SrMgO2 (strontium magnesium oxide) (P4/nmm, tetragonal) by MS2 => calculated band gap 3.57 eV
intermetallic Pd4Au3Al (I4/mmm, tetragonal), cell parameters taken from Pd4Zn3Al by DFT-HSE06 => calculated band gap 0.00 eV
intermetallic TaAuZn4 (P6/mmm, hexagonal) by DFT (LDA) => calculated band gap 0.00 eV
SiTeTi (P4/nmm, tetragonal) by PBEsol+DMFT => calculated band gap 0.00 eV
intermetallic V2Fe (Cmcm, orthorhombic) by HSE12s => calculated band gap 0.00 eV
CaMn2O8 (calcium manganese oxide) (P-3m1, trigonal) by HSE06+D3 (remark: doubtful: it relaxed to a cell whose proportions differ from the given one's by over 8%) => calculated band gap 3.12 eV
Al2As2Ga2PSb (Fmm2, orthorhombic) by DFT-HSE06 => calculated band gap 1.52 eV
intermetallic IrCu3 (Pmmm, orthorhombic), cell parameters taken from IrRh3 by DFT-r2SCAN => calculated band gap 0.00 eV
LiBeAs (lithium beryllium arsenide) (P63/mmc, hexagonal) by DFT-HSE06 => calculated band gap 1.99 eV
intermetallic YZr3Al8 (R3m, rhombohedral) by DFT-HSE06 => calculated band gap 0.00 eV
intermetallic Nb3Co2Cu (P-3m1, trigonal), -1% uniaxial strain parallel to [11-20] by DFT-HSE06 => calculated band gap 0.00 eV
TaSnSe2 (tantalum tin selenide) (P-6m2, hexagonal), -2.25% uniaxial strain parallel to [1-100] by r²SCAN+SOC => calculated band gap 0.00 eV